[LAK on r2SCAN geometries] amorphous In-Zn oxide (In:Zn = 2:1), O vacancy holding two H (charge +1; as two H on metals; the missing O was bonded to 2 In and 2 Zn; nearest metals Zn at 2.1 Å, In at 2.3 Å, In at 2.5 Å, In at 3.0 Å and Zn at 3.3 Å) (remark: not checked against measurements; a learned potential made the glass; the structure isn't a minimum in HSE06; this form is never the stable one in HSE06): spin PR (fraction of the ~170-atom supercell) = 0.157